Calculated properties

When tetragonal Cd1 Hg1 S8 Si2 Tl4 (P-42m) is calculated with LDA (remark: doubtful: it includes the strain energy of another functional's geometry), the formation energy per atom is -0.54 eV per atom.
We ran vdW-DF-C09 on Ag2CuAl2 (I4mm) (remark: doubtful: it includes the strain energy of another functional's geometry) and found that its formation energy per atom is -0.05 eV per atom.
When Hf3In5 (Pmmm) is calculated with HSE06 (remark: doubtful: it includes the strain energy of another functional's geometry), the formation energy per atom is -0.21 eV per atom.
We ran revTPSS on monoclinic N2 Sc4 Se3 (C2/m) (remark: doubtful: it includes the strain energy of another functional's geometry) and found that its formation energy per atom is -1.80 eV per atom.